First-principles data

A Bi dopant on an Al site in Ni2Al3 (space group P-3m1) (the lowest of the inequivalent sites) was studied in r²SCAN, where its Bi Bader charge equals -0.29 e, its Bi magnetic moment equals 0 Bohr magnetons, its trace of the relaxation volume tensor equals 10.9 Å3, its minimum Bi-Ni distance equals 2.49 Å and its minimum Bi-Al distance equals 2.85 Å.

Interstitial S in hexagonal La2O3 (space group P-3m1) (in the lowest form on its migration path) was studied in GGA-PBEsol (remark: a rival form or path lies close; not checked against measurements), where its lowest principal value of the defect elastic dipole, q = +2, Fermi energy at the valence-band maximum (expansion positive) equals 9.4 eV, its intermediate principal value of the elastic dipole tensor (positive = expansive) for charge state +2, Fermi level at the VBM equals 10.9 eV and its largest eigenvalue of the defect force-dipole tensor at charge +2, with the Fermi level at the valence band edge (positive when the defect expands the lattice) equals 20.7 eV.

The ligand transfer F* + SiHCl(CH3)2 → Cl* + SiHF(CH3)2, which hands Cl to a top Ga atom (originally bonded to 3 N and 3 F) on GaN(0001) with 3 F per 4 outermost Ga atoms (1.40 nm² cell) was studied in r2SCAN+rVV10 (remark: not checked against measurements; the polar slab has an unscreened field), where its lowest bound-state energy found, referenced to the separated reactants equals -2.15 eV.

AlP (F-43m) with Be on 6.25% of the Al sites (1.5×10²¹ cm⁻³) (periodic array of neutral dopants, at the undoped r2SCAN lattice, no spin-orbit coupling) was studied in r²SCAN (remark: not checked against measurements), where its Fermi energy measured down from the top of the valence band in the dopant-free host with as many holes and a uniform neutralizing background equals 0.206 eV.

Within ωB97M-V//ωB97X-D3(BJ), the gas-phase ligand exchange between Ta(N(CH3)2)5 and SiH2Cl2 yielding Ta(N(CH3)2)4(SiHCl2) and HN(CH3)2 (remark: not checked against measurements) is found to have an enthalpy of the singlet transition state for step 1 of 2 relative to the separated reactants at 298 K of 69.3 kJ/mol.

Within r2SCAN+rVV10, EtOH adsorbed on diamond(111), with one H on each top C atom (coverage 1.14 per nm², intact) is found to have a minimum non-bonding separation of adsorbate O from surface H of 2.57 Å.

the reaction Ru(CH2CHCHCH2)(PhEt)* → Ru(CH2CHCCH2)(PhEt)* + H* on Ru(10-15) precovered with 5.9 O per nm² (1.69 nm² cell, PhEt: ethylbenzene) was studied in harmonic transition-state theory on rev-vdW-DF2 (remark: this method missed its lab check on clean surfaces' barriers; the layer rearranges into a higher form than its reference, and a lower one may exist; the search may have missed a lower arrangement of the layer; may be too fast, as any rise to the separated fragments isn't counted), where its log10 kf(200 °C) in s⁻¹ equals 6.0, its log10 kf(300 °C) in s⁻¹ equals 7.3, its log10 kf(400 °C) in s⁻¹ equals 8.1 and its common logarithm of the reaction probability per surface collision from the gas phase at 300 °C, layer blocking not included equals 0.0.

Within HSE06, Sc on Al's site next to Zr on Al's site in wurtzite AlN (space group P63mc) (in its lowest form at each charge) (remark: its two charges lie on unlike sites or axes; not checked against measurements) is found to have a Fermi level above EV at which the stable charge state changes between 0 and -1, for a hydrostatic volume change of -1.5% of 4.781 eV, a Fermi level above EV at which the stable charge state changes between 0 and -1, for a hydrostatic volume change of +1.5% of 4.773 eV, a (0/-1) charge transition level above the VBM at -2% biaxial strain in the (001) plane of 5.258 eV, a (0/-1) charge transition level above the VBM at +2% biaxial strain in the (001) plane of 4.368 eV, a defect level E(0/-1) − Ev in the most stable orientation, uniaxially stressed along [100] to -1% strain of 4.883 eV and a defect level E(0/-1) − Ev in the most stable orientation, uniaxially stressed along [100] to +1% strain of 4.713 eV.

O interstitial near the interface of SiO2 on the (0001) and (000-1) faces of 4H-SiC, model 3 (2.8 Å into the amorphous SiO2 from interface 1, the Si face, (0001), of 4H-SiC against SiO2, bonded to 2 Si at charge 0, bonded to 2 Si at charge -2) was studied in HSE06 (remark: one site in one model; the defect moves or rebonds away from this site; this method missed its lab check), where its effective correlation energy U_eff at charge state -1 equals 0.62 eV.

Within r2SCAN+rVV10, initially clean Rh(100) after adsorption of 27.9 F atoms per nm² (1.15 nm² cell) (remark: a rebuilt layer, which a real surface needn't reach; from a provisional projection; its electronic state is in doubt; r2SCAN+rVV10's magnetism here may be an artefact) is found to have an average back-bond ICOHP to Rh before surface modification (bonds that stay intact, surface Rh that receives 1 added F) of -1.19 eV and an average back-bond ICOHP to Rh after surface modification (unbroken bonds, surface Rh with 1 added F) of -1.22 eV.

Within PBEsol on HSE06 geometries, the Hf–Mg complex (Hf_Si–Mg_Si) in β-silicon nitride (charge -1, spin 1/2, about Cs symmetry, nucleus: N with 3 Si at 1.75 to 1.77 Å, 2.86 Å from the atom with the most spin, mean of 2 alike) is found to have an a_iso(¹⁴N) of 4.75 MHz, an axial part b of the ¹⁴N hyperfine interaction (A∥ = a_iso + 2b) of 4.92 MHz, an e²Qq/h (¹⁴N) of -1.23 MHz and a Voronoi spin population of the atom of 0.093 electrons.

Within HISS, the Ga–vacancy complex (Ga_Zn–Va_In) in IGZO (space group P2/m) (with its cations ordered, on the In site with 6 O neighbours at a mean 2.19 Å, net spin 2 μB at charge 0 and 1 μB at charge -1) (remark: one charge is never the lowest (negative U); the same atoms are lower as another defect; such values missed their lab check) is found to have a vertical emission energy for radiative electron capture at charge state 0 of 1.14 eV and a Franck-Condon photoionization energy for hole release from charge 0 of 2.90 eV.